Computed values

We ran r2SCAN meta-GGA on Nb migration along the Σ5 (310)[001] symmetric tilt grain boundary in fcc Rh (remark: this method missed its lab check; may depend on the cell's width) and found that its E$_m$ of the Nb interstitial/interstitialcy along [001] is 0.65 eV.